First-principles data

According to HSE06-D3(BJ)//r2SCAN+rVV10, the reaction O-H* + GeCl4 + NMe3 → O-GeCl3* + NMe3·HCl (first ligand exchange) on OH-terminated α-cristobalite SiO$_2$(101) with 4.9 OH nm⁻² as single silanols (slab area 1.63 nm² per cell) has a calculated thin-slab band gap including surface states before the reaction of 7.75 eV, an E$_{HOMO}$ − E$_{vac}$ of the slab before the reaction step of -9.19 eV, a slab LUMO energy relative to vacuum before the reaction step of -1.44 eV, a calculated electronic gap of the thin slab model with its surface states following the reaction and release of any volatile product of 6.29 eV, an E$_{HOMO}$ − E$_{vac}$ of the slab after the reaction step with any gaseous product removed of -8.94 eV and a slab ε$_{LUMO}$ referenced to the vacuum level (after the step, any evolved gas removed) of -2.65 eV.